Calculated properties

Hf2Ni2InSb in I-42d, (100) surface, no spin by r2SCAN meta-GGA => surface energy σ 2.0 J/m²
GeO$_2$ in Pbcn by r2SCAN meta-GGA => crystallographic density D$_x$ 6.27 g cm⁻³, energy relative to the most stable decomposition products 19 meV atom⁻¹, cohesive energy of the solid 4.99 eV atom⁻¹; vs expt.: GeO2 (phase not stated): density = 4.228 g/cm³ (given as specific gravity); GeO2 (rutile, P42/mnm): cohesive energy = 340.9 kcal/mol
Ti$_2$FeHg in P4/nmm by r2SCAN meta-GGA => V/N 16 A^3/atom
(11$\bar{2}$0) K$_3$Na$_3$Ge$_4$O surface in P6$_3$mc by r2SCAN meta-GGA => surface energy σ 0.3 J/m²
Cu$_2$BeSiTe$_4$ in I$\bar{4}$, $\mathrm{H_{i}}$ center by the study of a defect in HSE06 (with r²SCAN's lattice and size correction) => donor ionisation energy E$_C$ − E$_D$ calculated with HSE06 0.99 eV, defect acceptor charge transition level (CTL) relative to E$_V$ from the HSE06 hybrid functional 0.46 eV, depth of the deepest CTL from the closest band edge (HSE06 hybrid functional) 0.46 eV, E$_f$(H_i⁺, E$_F$ = E$_{VBM}$) from HSE06 referenced to H$_2$(g) 1.52 eV
(100) Rb$_2$MgSnO$_4$ surface in I$\bar{4}$ by r2SCAN meta-GGA (remark: on (100), next to O and Rb) => E$_a$(H$_2$(g) dissociative adsorption, r2SCAN) 0.12 eV, r2SCAN H$_2$* dissociation barrier 0.23 eV, r2SCAN TS energy for H$_2$ dissociation relative to the gas-phase molecule and clean surface 0.12 eV, dissociative chemisorption energy of H$_2$ with fragments on neighbouring sites at the r²SCAN level 0.11 eV
Ti4Ta2PbC4Sb3 in P-3m1, (0001) surface by r2SCAN meta-GGA => r2SCAN molecular adsorption energy of H$_2$O -0.12 eV
(001) Pr$_2$Ru$_3$Ge$_5$ surface in P4/mnc by r2SCAN meta-GGA => surface energy σ 1.3 J/m²